Calculated properties

1. HfZrTiPd₂Ni₂As₄ (Pm, no. 6): SG4 Zr₂TiPd₂Ni₂As₄–Hf₂TiPd₂Ni₂As₄ mixing energy (Pm endmembers as reference) 0.662 meV atom⁻¹